Task: estimate the r2SCAN ΔSCF result for a vacancy of O in HfSiO4 (I41/amd) (charge +2, atom: Si with 4 O at 1.60 to 1.76 Å, 2.5 Å from the defect) (remark: such values missed their lab check; the frozen core may make Si's shifts 10 to 20% too large).
Answer: Si 2p binding energy shift with respect to the pristine bulk 0.98 eV, initial-state term of ΔEB(Si 2p) (defective minus perfect crystal) 0.99 eV and ΔEB(Si 2p) due to final-state effects (vs. the pristine host) -0.01 eV

Q: What does DFT (r2SCAN) give for the H_i defect in cubic C (Fd-3m) (net spin 1 μB at charge 0 and 0 μB at charge -1) (remark: such barriers missed their lab check, and real ones can be far lower)?
A: The classical electron capture barrier at charge 0 from the configuration coordinate diagram is 1.52 eV and the Marcus-theory energy barrier to electron capture, initial charge 0 is 1.92 eV.